Crystal & Case & Functional & Remark & Initial-state O 1s binding-energy shift (relative to its element's mean in the defect-free film) [eV] & Initial-state O 1s binding-energy shift (relative to the same atom without the defect) [eV] \\
\hline
InGaZnO₄ quenched into the amorphous state at 270 K ps⁻¹ & O atom (bonded to 3 In and 1 Ga; 2.68 Å from the defect) at an O vacancy holding one H (charge -1; as H on metal; the missing O was bonded to 2 In, 1 Ga and 1 Zn; nearest metals In at 1.9 Å, Ga at 1.9 Å, Zn at 2.0 Å, In at 2.7 Å and Ga at 3.6 Å) & DFT-r2SCAN & not checked against measurements; a learned potential made the glass; it may ionize in a larger cell; metals trap two of the electrons, and in HSE06 such forms are almost never as stable as charge +1; without the cell's charged background, about 0.2 eV higher per unit of positive charge; with the core hole its sign may differ & -0.07 & -0.14 \\